Computed values

According to DFT-r2SCAN, tetragonal HoNi2Ge2 in I4/mmm has an ε′(633 nm) of -0.51. At the HSE06 + SOC level, holes in the valence band of trigonal ordered Mg0.2Zn0.8Se in P3m1 shows a peak τ-scaled power factor σS²/τ at room temperature of 3.5 ×10¹⁰ W/(m K² s), a peak τ-scaled power factor σS²/τ at 600 K of 11 ×10¹⁰ W/(m K² s) and a peak τ-scaled power factor σS²/τ at 900 K of 23 ×10¹⁰ W/(m K² s). According to r2SCAN+rVV10, monoclinic LiTl3Np2S6 in C2/m has an avg. Bader vol. (Li) of 4.2 Å³, an avg. Bader vol. (Tl) of 29.3 Å³, an avg. Bader vol. (Np) of 19.0 Å³ and an avg. Bader vol. (S) of 29.2 Å³. According to DFT-r2SCAN, dicobalt silicide/silicon(100), with Ge segregation has an interfacial energy of 0.76 J m⁻². At the DFT-r2SCAN level, rhombohedral NaAg2IrCl6 in R-3 shows a principal EFG component V_zz at the Ir site of -0.63 ×10²¹ V/m², an asymmetry parameter of the electric field gradient at Ir of 0.00, a magnitude of the Ir quadrupole coupling constant of 12.3 MHz and a highest pure quadrupole resonance frequency of iridium of 6.17 MHz. At the DFT-r2SCAN level, orthorhombic Pd3PtCu2 in Cmmm shows a principal EFG component V_zz at the Pt site of -4.15 ×10²¹ V/m² and an asymmetry parameter of the electric field gradient at Pt of 0.74. At the r2SCAN with hybrid band edges level, amorphous Sc0.7Si0.3O1.41N0.16 on GaN (remark: a learned potential made the glass; this method missed its lab check) shows a valence band offset (barrier for holes) of 0.39 eV. At the DFT-r2SCAN level, a neutral Ti monovacancy (V_Ti) in tetragonal Ti3Pd5 in P4/mmm (Wyckoff position 2h (0.5, 0.5, 0.36), in the Ti-rich limit) (remark: ends as Pd on Ti's site beside a vacancy of Pd) shows a defect formation energy of 1.8 eV.